When CaLa2Ni2(100) surface (Cmmm) (4.1 Å film) is calculated with r²SCAN+rVV10, the surface energy σ is 0.93 J/m2.
When the (010) surface of YHf5N6 (C2/m) (4.8 Å film) is calculated with GGA-PBEsol, the surface energy σ is 3.41 J/m2.
When the (001) surface of Pb2HgF6 (Immm) (12.2 Å film) is calculated with HISS+SOC (remark: doubtful: it includes the strain energy of another functional's geometry), the surface energy σ is 0.19 J/m2.
When NaICl2(10-10) surface (P63/mmc) (7.6 Å film) is calculated with HSE, the surface energy σ is 0.06 J/m2.
When BaAg5Ga2(010) surface (Immm) (3.8 Å film) is calculated with PET-OMAD-S (machine-learned potential), the surface energy σ is 0.92 J/m2.
We ran r²SCAN+SOC on the (100) surface of BaAl2S4 (P4/nbm) (3.8 Å film) (remark: doubtful: it includes the strain energy of another functional's geometry) and found that its surface energy σ is 0.30 J/m2.
When MgHfNiCu(110) surface (F-43m) (8.8 Å film) is calculated with r²SCAN, the surface energy σ is 1.66 J/m2.
When TiRu2Al(110) surface (P4/mmm) (8.5 Å film) is calculated with GGA-PBEsol, the surface energy σ is 2.66 J/m2.
When YIrSi(010) surface (Pnma) (8.4 Å film) is calculated with GGA-PBEsol, the surface energy σ is 1.86 J/m2.
We ran GGA-PBEsol on the (001) surface of RhPtPd4 (C2/m) (8.4 Å film) and found that its surface energy σ is 1.95 J/m2.
When the (010) surface of AgZnGaSe3 (Cm) (10.0 Å film) is calculated with r²SCAN, the surface energy σ is 0.32 J/m2.
When Co4PtNi2(11-20) surface (R3m) (3.8 Å film) is calculated with MACE-MPA-0 (machine-learned potential), the surface energy σ is 2.27 J/m2.
We ran CHGNet 0.3.0 (machine-learned potential) on SrRhF6(11-20) surface (R-3m) (10.8 Å film) and found that its surface energy σ is 0.05 J/m2.
We ran GGA-PBEsol on the (110) surface of Y2Sb (Pnma) (7.6 Å film) and found that its surface energy σ is 1.07 J/m2.
When the (010) surface of CoPt2Ni3 (Cm) (7.9 Å film) is calculated with EAM (force field), the surface energy σ is 2.52 J/m2.
We ran EAM (force field) on AgAl5(10-10) surface (P-3m1) (12.4 Å film) and found that its surface energy σ is 1.05 J/m2.
When ScZrSnC(10-10) surface (P63mc) (11.6 Å film) is calculated with GGA-PBEsol, the surface energy σ is 2.16 J/m2.
We ran HSE on the (010) surface of V3C (Pnma) (9.8 Å film) (remark: doubtful: it includes the strain energy of another functional's geometry) and found that its surface energy σ is 3.13 J/m2.
When the (11-20) surface of Au2SnSb (R3m) (8.3 Å film) is calculated with MACE-MPA-0 (machine-learned potential), the surface energy σ is 0.32 J/m2.
When the (010) surface of TaVGe (Pnma) (6.8 Å film) is calculated with r²SCAN, the surface energy σ is 2.69 J/m2.
We ran SevenNet-l3i5 (machine-learned potential) on NiAu2CuSn2(100) surface (Immm) (7.9 Å film) and found that its surface energy σ is 0.69 J/m2.
When the (100) surface of VPt4Pd2 (C2/m) (8.6 Å film) is calculated with SevenNet-0 (machine-learned potential), the surface energy σ is 1.63 J/m2.
We ran HSE on Mg2Ir2Si(100) surface (P4/mbm) (12.2 Å film) (remark: doubtful: it includes the strain energy of another functional's geometry) and found that its surface energy σ is 2.00 J/m2.
When TiMo(010) surface (Pmmn) (4.7 Å film) is calculated with EAM (force field), the surface energy σ is 1.97 J/m2.
When the (11-20) surface of MgSc2Au4In (R-3m) (7.0 Å film) is calculated with GGA-PBEsol, the surface energy σ is 1.15 J/m2.
When the (001) surface of Au2Cu (I4/mmm) (5.7 Å film) is calculated with HSEsol+SOC (remark: doubtful: it includes the strain energy of another functional's geometry), the surface energy σ is 1.03 J/m2.
When TbNiSb2(100) surface (P4/nmm) (6.4 Å film) is calculated with MACE-MPA-0 (machine-learned potential), the surface energy σ is 0.80 J/m2.
We ran r²SCAN on CdZnSSe(100) surface (Pmn21) (14.2 Å film) and found that its surface energy σ is 0.39 J/m2.
We ran EAM (force field) on the (110) surface of CoCuAl2 (Fm-3m) (6.1 Å film) and found that its surface energy σ is 1.30 J/m2.
We ran MACE-MPA-0 (machine-learned potential) on Sc2ZrO(100) surface (Cmmm) (9.5 Å film) and found that its surface energy σ is 1.16 J/m2.
We ran BEEF-vdW on NiIn2(010) surface (Fddd) (9.4 Å film) (remark: doubtful: it includes the strain energy of another functional's geometry) and found that its surface energy σ is 0.72 J/m2.
When SrPdZnSn2(100) surface (P4/nmm) (9.1 Å film) is calculated with MACE-MPA-0 (machine-learned potential), the surface energy σ is 0.68 J/m2.